{"formula": "Ca4BiS2Br", "sg": "I4/mmm", "xc": "BEEF-vdW", "second-order elastic constant C33 [GPa]": 76.66, "second-order elastic constant C44 [GPa]": 21.07, "maximum zone-centre vibrational frequency of the computational cell [1/cm]": 226.7, "Poisson's ratio from the Hill-averaged bulk and shear moduli": 0.225, "aggregate compressional wave velocity V_P [km/s]": 4.429, "polycrystalline transverse sound velocity [km/s]": 2.638}
{"formula": "TlSiO3", "sg": "P-31m", "xc": "GGA-PBEsol", "second-order elastic constant C33 [GPa]": 137.5, "second-order elastic constant C44 [GPa]": 27.05, "Poisson's ratio from the Hill-averaged bulk and shear moduli": 0.332, "aggregate compressional wave velocity V_P [km/s]": 4.787, "polycrystalline transverse sound velocity [km/s]": 2.399, "Debye temperature Θ_D from the average sound velocity [K]": 327.5}
{"formula": "Pt3Pd5", "sg": "R-3m", "xc": "GGA-PBEsol", "second-order elastic constant C33 [GPa]": 352.4, "second-order elastic constant C44 [GPa]": 55.73, "Poisson's ratio from the Hill-averaged bulk and shear moduli": 0.371, "aggregate compressional wave velocity V_P [km/s]": 4.553, "polycrystalline transverse sound velocity [km/s]": 2.064, "Debye temperature Θ_D from the average sound velocity [K]": 282.9}
{"formula": "ordered RuGe0.4Si0.6", "sg": "P4/mmm", "xc": "GGA-PBEsol", "second-order elastic constant C33 [GPa]": 473.4, "second-order elastic constant C44 [GPa]": 73.94, "Poisson's ratio from the Hill-averaged bulk and shear moduli": 0.323, "aggregate compressional wave velocity V_P [km/s]": 6.475, "polycrystalline transverse sound velocity [km/s]": 3.315, "Debye temperature Θ_D from the average sound velocity [K]": 472.6}